First-principles data

Calculations on tetragonal Ag2BaSe2 [#139] (biaxially strained by +1% in the (001) plane) with SevenNet-0 (machine-learned potential) yield a strain energy Es of 1.051 meV/atom and a mean in-plane stress (negative in compression) of 0.653 GPa.
With LAK, we obtain for a nanosheet of ordered GeS0.5Se0.5 a calculated band gap of 1.39 eV.
With PBE+D3(BJ), we obtain for Sn5O6 [P21/c] (+2% uniaxial strain along [001], other dimensions held) an average nearest-neighbour interatomic distance of 2.099 Å, a minimum first-shell distance around Sn of 2.096 Å and a maximum distance from Sn to its first-shell neighbors of 2.156 Å.
Calculations on orthorhombic SRO [#63] (5 GPa) with DFT-LDA yield an electronic density of states at the Fermi level N(EF) of 0.424 states/eV per atom.
Calculations on triclinic GaSiGe2 [#1] (ordering with P1 symmetry, 50% of pairs unlike) with DFT-LDA yield a calculated density of 5.891 g/cm^3, an average nearest-neighbour interatomic distance of 2.533 Å, a unit-cell parameter a of 5.514 Å, a b-axis length of 7.047 Å and a lattice constant c of 7.054 Å.
With RPBE+SOC, we obtain for orthorhombic TaSbS5 [#38] (remark: doubtful) a near-Fermi-level density of states (DOS, window half-width ≈ 0.2 eV) of 0.202 states/eV per atom.
With Stillinger-Weber (force field), we obtain for trigonal Zn3Cd5S7Se [#156] (remark: without LO-TO splitting) a highest-frequency Γ mode without LO–TO splitting of 443 1/cm.
Calculations on Al4Sb3P [P-43m] with GGA-PBEsol yield a formation energy per atom of -0.19 eV atom⁻¹.
With DFT-LDA, we obtain for hexagonal ZnNaCO3F [#187] (2 GPa) a calculated minimum vertical band gap of 2.284 eV.
With GGA-PBE, we obtain for anti-CdI2-type Ti2O [P-3m1] a calculated band gap of 0.00 eV.
Calculations on orthorhombic AlInPAs [#25] (uniaxial strain ∥ [100]: -1%) with GGA-PBEsol yield a hole eff. mass (directional harmonic avg.) of 0.177 mₑ, a strain energy Es of 0.735 meV/atom and a uniaxial stress (tension positive) of -0.972 GPa.
With PBE+D3(BJ), we obtain for orthorhombic CdSrH4 [#36] (2 GPa) a calculated minimum vertical band gap of 2.105 eV.